According to PET-OMat-S (machine-learned potential), MgSi (Pnma) has a ΔEf of -0.04 eV per atom.

According to r2SCAN+rVV10, ReTiB2 (Amm2) has a ΔEf of -0.78 eV per atom.

According to MS2, La4SnP (P4/mmm) has a ΔEf of -0.75 eV per atom.

At the PBEsol level, Hf2WAu (#123) shows a ΔEf of -0.28 eV per atom.

At the PET-OMAD-S (machine-learned potential) level, As2Ga2AlSb5 (#160) shows a ΔEf of 0.11 eV per atom.

According to PBEsol, Cu3Au-type TiPt3 has a ΔEf of -0.88 eV per atom.

According to N12, CuInSe2 (copper indium diselenide) (#156) has a ΔEf of -0.32 eV per atom. In experiments on CuInSe2 (I-42d), the formation enthalpy is -200 kJ/mol, or -0.52 eV/atom.

According to WC, Sr2Au2PAs (P-6m2) has a ΔEf of -0.94 eV per atom.

At the r2SCAN level, Ti5Rh4Al (#123) shows a ΔEf of -0.70 eV per atom.

According to PBEsol, half-Heusler ZrNiGe (#216) has a ΔEf of -0.84 eV per atom.

According to HSE06, KCd2BO3BrCl (#146) has a ΔEf of -1.75 eV per atom.

According to SevenNet-l3i5 (machine-learned potential), Ba3La4O9 (#146) has a ΔEf of -3.07 eV per atom.

According to r2SCAN, BaRaCaWO6 (F-43m) has a ΔEf of -3.04 eV per atom.

At the HSE06 level, Li2In (Cmcm) shows a ΔEf of -0.33 eV per atom.

At the r2SCAN level, Ba2NiAuAs2 (#187) shows a ΔEf of -0.92 eV per atom.

According to PBEsol, InGaPSb (#17) has a ΔEf of -0.13 eV per atom.

At the r2SCAN+SOC level, BeZnCd2SeTe3 (#38) shows a ΔEf of -0.56 eV per atom.

At the PBEsol level, SnSi2Ge3 (P3m1) shows a ΔEf of 0.08 eV per atom.

At the HSE06 level, Zr4Si3GeTe2Se2 (#42) shows a ΔEf of -1.05 eV per atom.

According to PET-OMAD-S (machine-learned potential), AlPSSe3 (#1) has a ΔEf of -0.41 eV per atom.

According to r2SCAN+D3(BJ)-ATM, zircon-type yttrium orthovanadate has a ΔEf of -3.31 eV per atom.

According to HSE06, WCu4Al3 (#123) (remark: doubtful: it relaxed to a cell whose proportions differ from the given one's by over 8%) has a ΔEf of -0.02 eV per atom.

According to PBEsol+D3(BJ), Bi4S4I3Cl (#8) (remark: doubtful: it includes the strain energy of another functional's geometry) has a ΔEf of -0.66 eV per atom.

According to r2SCAN, ScAg2InO4 (#164) has a ΔEf of -1.87 eV per atom.